Calculated properties

Formula	Case	Theory	Remark	Result
2×1-reconstructed Si(001) with rebonded SB steps, otherwise H-terminated	reaction C2H2(g) → C2H2* (addition to dangling bonds; one C atom bonds to each site) at the two atoms of the upper terrace's last dimer (bare Si and bare Si), lateral cell area of 4.73 nm²	RPBE//r²SCAN+rVV10	not checked against measurements; one of the step's bonds has already formed	binding energy before reaction (negative if bound) -0.30 eV
I_Si defect in the topmost plane of the Si-terminated (021) surface of ZrSi₂	axes c < a < b, I relaxes off the site	r²SCAN+rVV10 on rescaled rev-vdW-DF2 geometries	the same calculation in rev-vdW-DF2 missed its lab check on pure metals	incorporation energy of I in place of Si (I supplied by gaseous HI minus ½ H₂, displaced atom going to crystalline Si) -2.16 eV; E_seg (vs. equivalent site 5.6 Å deep, negative when this site is preferred) -5.30 eV